We ran r²SCAN on Y3Mg3PtSi2 (#189) and found that its V_zz(Y) is -2.10 ×10²¹ V/m², its asymmetry parameter of the electric field gradient at Y is 0.53, its V_zz(Mg) is 1.08 ×10²¹ V/m², its asymmetry parameter of the electric field gradient at Mg is 0.75, its magnitude of e²qQ/h at the Mg site is 5.18 MHz and its maximum magnesium nuclear quadrupole resonance (NQR) frequency is 1.43 MHz.
When BaNiScS3 (#2) is calculated with r²SCAN, the C45 is 0.3 GPa, the C46 is -0.9 GPa and the C56 is 0.9 GPa.
When Ba2RhAuGe (#129) is calculated with r²SCAN, the hyperbolic spectral bandwidth Δ(ħω) is 0.00 eV and the average interband dielectric loss factor ε″ over the 800–2500 nm band is 28.
When La4IrSe2S (P2/m) is calculated with r2SCAN+rVV10 (remark: metallic, and in good metals electrons carry most of the heat), the ratio of bulk to shear moduli (K/G) is 2.10, the longitudinal sound velocity is 4.06 km/s, the transverse sound velocity is 2.19 km/s, the Debye velocity is 2.44 km/s, the Debye temperature T_D is 241 K and the minimum lattice thermal conductivity is 0.52 W/mK.
We ran r²SCAN on La2MnZrS6 (#14) and found that its mean La Bader volume is 20.7 Å^3, its mean Mn Bader volume is 11.3 Å^3, its mean Zr Bader volume is 12.3 Å^3 and its mean S Bader volume is 27.0 Å^3.
When Y5Sb4P (#139) is calculated with r2SCAN+rVV10, the compression modulus is 69 GPa.
When ZrBr2Cl6 (#15) is calculated with r2SCAN+rVV10, the Zr 4d PDOS per atom integrated over occupied states is 2.4, the Br 4p PDOS per atom integrated over occupied states is 4.9, the Br 4p-band center vs. VBM (occupied states) is -1.94 eV, the Cl 3p PDOS per atom integrated over occupied states is 5.3 and the Cl 3p-band center vs. VBM (occupied states) is -2.80 eV.
When CsCeCo2Cl8 (#148) is calculated with HSE06, the calculated smallest valence-to-conduction band separation at the same k-point is 4.27 eV.
We ran r²SCAN on Li2Cu(AsO4)(CO3) (P21/m) and found that its net magnetic moment μ is 0.0 μB per atom.
We ran r2SCAN+rVV10 on In2GaBi (#11) and found that its V_zz(Ga) is -5.62 ×10²¹ V/m², its asymmetry parameter of the electric field gradient at Ga is 0.43, its magnitude of e²qQ/h at the Ga site is 23.2 MHz, its maximum gallium nuclear quadrupole resonance (NQR) frequency is 12.0 MHz, its V_zz(Bi) is -29.0 ×10²¹ V/m² and its asymmetry parameter of the electric field gradient at Bi is 0.26.
We ran r2SCAN+rVV10 on SrSnTe2 (R-3m) and found that its electron band mass is 0.29 m_e.
We ran r²SCAN on Ti4InC2As (#187) and found that its closest Ti–C contact distance is 2.13 Å, its closest Ti–As contact distance is 2.62 Å and its closest Ti–In contact distance is 3.03 Å.
We ran r²SCAN on YbCu2Ge2 (#139) and found that its formation energy per atom is -0.5 eV/atom.
When HfPd2Au6 (#12) is calculated with r²SCAN, the cell volume per atom is 17 Å^3/atom.
We ran r²SCAN on Y3RhPt2Zn3 (#189) (remark: metallic, and in good metals electrons carry most of the heat) and found that its ratio of bulk to shear moduli (K/G) is 3.30, its longitudinal sound velocity is 4.10 km/s, its transverse sound velocity is 1.91 km/s, its Debye velocity is 2.15 km/s, its Debye temperature T_D is 238 K and its minimum lattice thermal conductivity is 0.61 W/mK.
We ran r²SCAN on Fr2NiH6 (#225) and found that its energy above the convex hull is 0.0 meV per atom, its ρ is 4.72 g cm⁻³ and its formation enthalpy with spin-orbit coupling is -0.234 eV/atom.
We ran r²SCAN on CaPd2Sb (#62) and found that its mean Ca Bader volume is 14.2 Å^3, its mean Pd Bader volume is 23.1 Å^3 and its mean Sb Bader volume is 23.9 Å^3.
When PdAsO4·H2O (#15) is calculated with r²SCAN, the closest H–O contact distance is 1.00 Å, the closest As–O contact distance is 1.69 Å and the closest Pd–O contact distance is 2.00 Å.
When C5NCl5 (Pc) is calculated with r2SCAN+rVV10, the cell volume per atom is 18 Å^3/atom.
We ran r2SCAN+rVV10 on Au2AsTe (Cm) and found that its C44 is 40.3 GPa, its C55 is 24.9 GPa, its C66 is 7.8 GPa, its C15 is -1.5 GPa, its C25 is 25.3 GPa and its C35 is 5.0 GPa.
When RaPb3Se4 (#65) is calculated with r2SCAN+SOC, the valence-band spin splitting is 0.00 meV, the linear-in-k valence-band spin-splitting parameter is 0.00 eV Å, the CB spin splitting is 0.00 meV and the spin-splitting coefficient α_CB is 0.00 eV Å.
We ran r²SCAN on LaScNi2Ge2 (P-3m1) and found that its CIELAB lightness L* is 71, its a* is 2, its color parameter b* is -2 and its CIELAB chroma is 2.
We ran r²SCAN on Ba3CaPa2O9 (#164) and found that its energy above the convex hull is 3 meV per atom, its cohesive energy E_c is 6.63 eV/atom, its ρ is 6.80 g cm⁻³ and its formation enthalpy with spin-orbit coupling is -3.541 eV/atom.
When Sr2RhGa (#160) is calculated with r2SCAN+rVV10, the density of states at the Fermi level is 0.67 per eV per atom.